Calculations on the Mg-Rh-Pt compound Mg₅RhPt₆ in Immm with r²SCAN yield a (ρλ)_max (worst transport axis) of 29.6 ×10⁻¹⁶ Ω m².
With r²SCAN, we obtain for Ni7Ge in P-6m2 a (ρλ)_max (worst transport axis) of 11.1 ×10⁻¹⁶ Ω m² and a transport spin polarisation of 52 %.
Calculations on As₂La₃Se in P3̄m1 with r2SCAN+rVV10 yield a (ρλ)_max (worst transport axis) of 33.0 ×10⁻¹⁶ Ω m².
With r²SCAN, we obtain for the Ca-Pd-Ag compound CaPd₆Ag₅ in Immm a (ρλ)_max (worst transport axis) of 18.0 ×10⁻¹⁶ Ω m².
Calculations on Y3Mg3IrCuAu in P-6 with r²SCAN yield a (ρλ)_max (worst transport axis) of 24.7 ×10⁻¹⁶ Ω m².
Calculations on the Rh-Pt-In compound Rh₃PtIn₄ in I4/mmm with r²SCAN yield a (ρλ)_max (worst transport axis) of 25.0 ×10⁻¹⁶ Ω m².
Calculations on the Ni-Pt-Ag compound Ni₂Pt₃Ag in P4/mmm with r²SCAN yield a (ρλ)_max (worst transport axis) of 12.9 ×10⁻¹⁶ Ω m² and a transport spin polarisation of 41 %.
Calculations on the Sr-Ir-Cu compound Sr₂Ir₂Cu in Immm with r²SCAN yield a (ρλ)_max (worst transport axis) of 91.8 ×10⁻¹⁶ Ω m².
With r²SCAN, we obtain for the V-W-Al compound V₅WAl₂ in P4̄m2 a (ρλ)_max (worst transport axis) of 16.2 ×10⁻¹⁶ Ω m².
With r2SCAN+rVV10, we obtain for La₄SSnTe₂ in Imma a (ρλ)_max (worst transport axis) of 32.6 ×10⁻¹⁶ Ω m².
Calculations on Ba₃CaY₃Te₈ (barium calcium yttrium telluride) in R3̄m with r2SCAN+rVV10 yield a (ρλ)_max (worst transport axis) of 58.9 ×10⁻¹⁶ Ω m².
With r²SCAN, we obtain for Ca2Ag3AlSn4 in P-4m2 a (ρλ)_max (worst transport axis) of 213 ×10⁻¹⁶ Ω m².
With r²SCAN, we obtain for the Ti-Mn-Co-Ga compound TiMnCoGa in Pmmm a (ρλ)_max (worst transport axis) of 48.8 ×10⁻¹⁶ Ω m².
Calculations on CoPd₅Te (cobalt palladium telluride) in P4/mmm with r²SCAN yield a (ρλ)_max (worst transport axis) of 29.6 ×10⁻¹⁶ Ω m².
Calculations on La4Ni3C5 in C2/m with r²SCAN yield a (ρλ)_max (worst transport axis) of 60.6 ×10⁻¹⁶ Ω m².
Calculations on Sc₆CrSb₂ (scandium chromium antimonide) in P6̄2m with r²SCAN yield a (ρλ)_max (worst transport axis) of 103 ×10⁻¹⁶ Ω m² and a transport spin polarisation of 9 %.
Calculations on LaHfAs₂ (lanthanum hafnium arsenide) in R3̄m with r²SCAN yield a (ρλ)_max (worst transport axis) of 18.1 ×10⁻¹⁶ Ω m².
Calculations on Y6PtSe2S3 in C2/m with r²SCAN yield a (ρλ)_max (worst transport axis) of 38.9 ×10⁻¹⁶ Ω m².
With r²SCAN, we obtain for the Ir-Pt-In compound Ir₄PtIn₅ in P4/mmm a (ρλ)_max (worst transport axis) of 15.1 ×10⁻¹⁶ Ω m².
With r²SCAN, we obtain for the Ca-Ir-Pd-Ga compound CaIrPdGa₂ in P4/nmm a (ρλ)_max (worst transport axis) of 19.5 ×10⁻¹⁶ Ω m².
With r²SCAN, we obtain for ScFeRhSi2 in I-4m2 a (ρλ)_max (worst transport axis) of 22.4 ×10⁻¹⁶ Ω m².
With r²SCAN, we obtain for the W-Al compound W₅Al in Cmmm a (ρλ)_max (worst transport axis) of 22.7 ×10⁻¹⁶ Ω m².
With r²SCAN, we obtain for Sr₂Pt₃AuGe₄ (strontium platinum gold germanide) in P4̄m2 a (ρλ)_max (worst transport axis) of 43.8 ×10⁻¹⁶ Ω m².
Calculations on HfZrTiPd4As4 in Pm with r²SCAN yield a (ρλ)_max (worst transport axis) of 189 ×10⁻¹⁶ Ω m².